Q: What does ωB97X-D3(BJ) give for gaseous CuF(hfac) (name: fluoro(hexafluoroacetylacetonato)copper)?
A: The Cu–F distance (center to ligand) is 1.748 Å, the smallest copper–oxygen internuclear separation (central atom to ligand) is 1.868 Å, the center-to-ligand d_max(Cu–O) is 1.920 Å, the minimum F-Cu-O angle is 110 degrees, the max. bond angle F-Cu-O is 155 degrees and the bond angle ∠(O–Cu–O) is 95 degrees.